DFT results

compound; system; functional; Bader charge of O (ground state) [e]; Bader charge of O (with the core hole, counting its charge) [e]; adsorbate's gain of Bader electrons with the core hole (which overstates the charge transfer); range of the initial-state O 1s shifts over the like atoms (highest less lowest) [eV]
hydroxylated monoclinic HfO2(-111) surface (2.3 terminal OH/nm², 2.3 bridging OH/nm²); "O atom (bonded to C and Hf, and to Hf of the surface; one of 2 alike) of intact adsorbed Hf(OtBu)4, coverage 0.57 per nm²"; r²SCAN on r²SCAN+rVV10 geometries; -1.23; -0.74; 0.19; 0.06